Computed values

DFT-HSE06 gives MoIr$_{2}$CuAl$_{4}$ (P4mm) an average DOS within approximately ±0.2 eV of the Fermi level of 0.250 states/eV per atom, a spin polarization around the Fermi energy of 40.92 % and a largest local spin magnetic moment μ$_{spin}$ of 1.157 μ_B.

DFT-HSE06 gives Sc$_{3}$Cu$_{2}$Zn (P4/mmm) (+1% uniaxial strain along [110], other dimensions held) an average DOS within approximately ±0.2 eV of the Fermi level of 0.511 states/eV per atom, an E$_{strained}$ − E$_{unstrained}$ of 0.850 meV per atom and a uniaxial stress (+ tensile, − compressive) of 1.484 GPa.

OFR2 gives FeB2 (P63/mmc) an average DOS within approximately ±0.2 eV of the Fermi level of 0.464 states/eV per atom.

TASK gives AgF$_{2}$ (P2$_{1}$/c) an average DOS within approximately ±0.2 eV of the Fermi level of 0.407 states/eV per atom.

DFT-PBEsol predicts that Sn$_{6}$SiC (P3m1) has an average DOS within approximately ±0.2 eV of the Fermi level of 0.316 states/eV per atom.

optB86b-vdW+SOC gives Ni$_{2}$AuAg$_{3}$ (P4/mmm) an average DOS within approximately ±0.2 eV of the Fermi level of 1.001 states/eV per atom, a largest local spin magnetic moment μ$_{spin}$ of 0.225 μ_B and a largest orbital moment magnitude on any atom of 0.036 μ_B.

revTPSS gives TiZrNi$_{2}$ (Amm2) (on the lattice of ScZrNi2) an average DOS within approximately ±0.2 eV of the Fermi level of 0.984 states/eV per atom and a mean Fermi velocity ⟨v$_{F}$⟩ of 2.427 10⁵ m/s.

WC gives Fe$_{2}$Pd (Cmmm) an average DOS within approximately ±0.2 eV of the Fermi level of 0.977 states/eV per atom, a spin polarization around the Fermi energy of -72.60 % and a largest local spin magnetic moment μ$_{spin}$ of 2.782 μ_B.

DFT-PBEsol gives Zr$_{2}$PdP$_{3}$ (P$\bar{4}$m2) an average DOS within approximately ±0.2 eV of the Fermi level of 0.354 states/eV per atom, a shear modulus (VRH average) of 45.62 GPa, a polycrystalline Young's modulus (Hill) of 124.2 GPa, an elastic constant C$_{11}$ of 219.0 GPa, an elastic constant C$_{12}$ of 121.7 GPa and an elastic constant C$_{13}$ of 110.9 GPa.

DFT-HSE06 gives Ru2RhCo (P2/m) (remark: doubtful: the average over energy may be far from the value at the Fermi level itself, and can even change the other way) an average DOS within approximately ±0.2 eV of the Fermi level of 0.762 states/eV per atom.

DFT (LDA) predicts that Ta$_{2}$Pb (I4/mmm) (-3.6% biaxial strain in the (110) plane, other dimensions held) has an average DOS within approximately ±0.2 eV of the Fermi level of 0.388 states/eV per atom, a mean Fermi velocity ⟨v$_{F}$⟩ of 5.351 10⁵ m/s, an E$_{strained}$ − E$_{unstrained}$ of 70.11 meV per atom and a mean in-plane stress σ$_{∥}$ (positive = tensile) of -18.02 GPa.

OFR2 predicts that LuZrTi$_{2}$P$_{2}$ (I4mm) has an average DOS within approximately ±0.2 eV of the Fermi level of 0.704 states/eV per atom.

DFT-HSE06 predicts that Cu2GaZn3 (P-4m2) has an average DOS within approximately ±0.2 eV of the Fermi level of 0.293 states/eV per atom.

DFT-r2SCAN gives VCu$_{3}$ (I4/mmm) (on the lattice of VNi3) an average DOS within approximately ±0.2 eV of the Fermi level of 0.701 states/eV per atom, a mean Fermi velocity ⟨v$_{F}$⟩ of 2.392 10⁵ m/s, a spin polarization around the Fermi energy of 49.06 % and a largest local spin magnetic moment μ$_{spin}$ of 1.603 μ_B.

DFT-r2SCAN gives Ag$_{5}$Al (P4/mmm) an average DOS within approximately ±0.2 eV of the Fermi level of 0.272 states/eV per atom.

vdW-DF3-opt2 gives Ir$_{2}$PdGe$_{3}$ (P4/mmm) an average DOS within approximately ±0.2 eV of the Fermi level of 0.751 states/eV per atom.

DFT-HSE06 gives Hf$_{2}$CrN$_{3}$ (Immm) (+1.5% biaxial strain in the (001) plane) an average DOS within approximately ±0.2 eV of the Fermi level of 0.177 states/eV per atom, a spin polarization around the Fermi energy of -11.69 %, a largest local spin magnetic moment μ$_{spin}$ of 2.988 μ_B, an E$_{strained}$ − E$_{unstrained}$ of 8.180 meV per atom and a mean in-plane stress σ$_{∥}$ (positive = tensile) of 7.195 GPa.

DFT-HSE06 gives Ni2AuPb (Fm-3m) an average DOS within approximately ±0.2 eV of the Fermi level of 0.383 states/eV per atom and a mean Fermi velocity ⟨v$_{F}$⟩ of 9.241 10⁵ m/s.

GAM gives PbGe$_{4}$C (P3m1) an average DOS within approximately ±0.2 eV of the Fermi level of 0.280 states/eV per atom.

DFT-HSE06 predicts that HfAl$_{7}$ (Fm$\bar{3}$m) (on the lattice of HfGa7) has an average DOS within approximately ±0.2 eV of the Fermi level of 0.478 states/eV per atom.

WC gives TaPd$_{3}$ (Pmmn) an average DOS within approximately ±0.2 eV of the Fermi level of 0.535 states/eV per atom.

DFT-HSE06 gives ScPdSn (F-43m) (on the lattice of ScNiSn) an average DOS within approximately ±0.2 eV of the Fermi level of 0.669 states/eV per atom and a mean Fermi velocity ⟨v$_{F}$⟩ of 4.678 10⁵ m/s.

DFT-PBEsol gives Mn$_{2}$OsAl$_{3}$ (P4/mmm) an average DOS within approximately ±0.2 eV of the Fermi level of 0.825 states/eV per atom, a spin polarization around the Fermi energy of -66.34 %, a shear modulus (VRH average) of 70.79 GPa, a polycrystalline Young's modulus (Hill) of 186.3 GPa, an elastic constant C$_{11}$ of 211.4 GPa and an elastic constant C$_{12}$ of 135.9 GPa.

DFT-PBEsol predicts that HfSc2B6 (P6/mmm) has an average DOS within approximately ±0.2 eV of the Fermi level of 0.225 states/eV per atom, a shear modulus (VRH average) of 224.5 GPa, a polycrystalline Young's modulus (Hill) of 503.1 GPa, an elastic constant C$_{11}$ of 551.4 GPa, an elastic constant C$_{12}$ of 54.42 GPa and an elastic constant C$_{13}$ of 92.04 GPa.